Simulation summary

PbSnCdTe$_{3}$ (space group #107) by RPBE → density of states within about 0.2 eV of the Fermi level 0.133 states/eV per atom